Computed values

Formula & Space group & Case & Functional & Remark & Result \\
\hline
CrP4 & C2/c & (001) surface, 7.9 Å film & GGA-PBEsol & doubtful & mean distance to the nearest neighbour 2.204 Å; distance between the film's outermost nuclei 6.338 Å; shortest distance between two atoms 2.181 Å \\
orthorhombic ScHfNi & Pnma & - & HSE & - & density of states within about 0.4 eV of the Fermi level 0.456 states/eV per atom \\
monoclinic CsInBr2 & C2/c & - & PET-OMAD-S (machine-learned potential) & - & lowest optical phonon at the zone centre (negative if imaginary) 24.99 cm⁻¹ \\
Hf2PbC MAX phase(11-20) & - & 5.0 Å thick layer & r²SCAN & - & mean distance to the nearest neighbour 2.385 Å; distance between the film's outermost nuclei 3.330 Å; shortest distance between two atoms 2.137 Å \\
rhombohedral Pd3AuSn2Sb6 & R-3 & neutral interstitial Pd, supercell of 24 atoms & r²SCAN & - & largest shift of a host atom 0.697 Å \\
tetragonal HfS2 & I4_1/amd & P substitutional on S, 1-in-16 replacement & GGA-PBEsol & doubtful & substitution energy 2.7 eV \\
Co5Ni & Pm & - & MACE-MPA-0 (machine-learned potential) & - & volume 11 Å³ per atom \\
triclinic CaC2N2S2 & P-1 & In substitutional on Ca, 1-in-6 replacement & r²SCAN+rVV10 & doubtful: the cell isn't fully relaxed & net spin moment of the cell 1 μB; largest spin moment on one atom 0.311 μB \\
tetragonal Mg2Ru2P(1 0 0) & P4/mbm & 6.0 Å thick layer & GGA-PBEsol & - & work function 3.7 eV \\
B2 IrAl & Pm-3m & Au substituting for Al, 1 in 16 & DFT-LDA & - & density of states within about 0.4 eV of the Fermi level 0.224 states/eV per atom \\
trigonal Ga3BAs4 & P3m1 & neutral missing B atom, supercell of 32 atoms & r²SCAN & - & mean outward shift of the defect site's first shell of neighbours 0.115 Å; largest shift of a host atom 0.398 Å \\
rhombohedral Ba3Cr2O8 & R-3m & W substitutional on Cr, 1-in-4 replacement & GGA-PBEsol & - & density of states within about 0.4 eV of the Fermi level 0.296 states/eV per atom; spin polarisation near the Fermi level 99.12 %; net spin moment of the cell 4 μB; largest spin moment on one atom 1.056 μB \\
Co5Ag3 & Cmmm & - & GGA-PBEsol & - & formation energy 0.4 eV per atom \\
tetragonal Ru3CoAl4(1 0 0) & I4/mmm & 8.3 Å thick layer & r²SCAN & - & surface energy 2.5 J/m² \\
rhombohedral AgNO3 & R-3c & neutral missing N atom, supercell of 30 atoms & DFT-LDA & - & net spin moment of the cell 1 μB; largest spin moment on one atom 0.350 μB \\
Sn2Ge5Si & Pm & neutral Ge vacancy (site 5 of 5), 32-atom cell & GGA-PBEsol & - & density of states within about 0.4 eV of the Fermi level 0.234 states/eV per atom \\